Simulation summary

- Sb2InSe4Cl (C2/m, no. 12): GGA-PBEsol formation energy -0.44 eV per atom
- MoCl6 (P-31m), at 2 GPa: HSE06+D3 calculated band gap 1.76 eV
- nickel titanium telluride (NiTi2Te4) (C2/m, no. 12): GGA-PBEsol volume 21.7 Å³ per atom
- hafnium titanium nickel antimonide (Hf2Ti4NiSb) (Pm, no. 6): GGA-PBEsol volume 17.1 Å³ per atom
- manganese zinc germanide (Mn3ZnGe2) (P6/mmm, no. 191), lattice fixed to that of Mn3SnGe2: HSE density of states within about 0.2 eV of the Fermi level 0.387 states/eV per atom, spin polarisation near the Fermi level -58.25 %, largest spin moment on one atom 3.549 μB
- C12H10Cl2HgN2O4 (P-1), at 0.5 GPa: r2SCAN+D3(BJ) calculated band gap 2.40 eV
- manganese palladium silicide (MnPd5Si) (P4/mmm, no. 123), biaxially strained by +2.4% in the (001) plane: GGA-PBEsol calculated band gap 0.00 eV
- ordered CsBaP0.5As0.5 (P4mm, no. 99): PBEsol+D3(BJ) volume 39.1 Å³ per atom
- Ni3C (Pnma): AM05 (remark: doubtful: it includes the strain energy of another functional's geometry) formation energy 0.02 eV per atom [observed: Ni3C (R-3c): formation enthalpy 38.49 kJ/mol (298 K)]
- C10H10Cl2CdN6O2 (P-1): HSE06+D3(BJ) calculated smallest direct gap 3.867 eV
- cesium potassium uranium bromide (CsKUBr6) (F-43m, no. 216), biaxially strained by +1.5% in the (111) plane: GGA-PBEsol volume 36.5 Å³ per atom
- RuSiO4 (Cmmm): PBEsol+DMFT largest lasting moment of a d shell in the paramagnet 0.895 μB, largest instantaneous moment of a d shell 1.741 μB, mass enhancement of the quasiparticles 2.139
- Fe-Pd-Au compound FePd2Au (R-3m, no. 166): r²SCAN net magnetic moment 0.97 μB per atom
- Ta-W-Cu-Rh compound TaWCu2Rh2 (Imm2, no. 44): TM density of states within about 0.2 eV of the Fermi level 0.950 states/eV per atom
- iron aluminum germanide (Fe2AlGe) (Pmmm, no. 47), P4/mmm chemical order, 33% hetero-pairs: GGA-PBEsol density 7.675 g/cm³, mean distance to the nearest neighbour 2.442 Å
- TaMo7 (Immm): GGA-PBEsol volume 15.6 Å³ per atom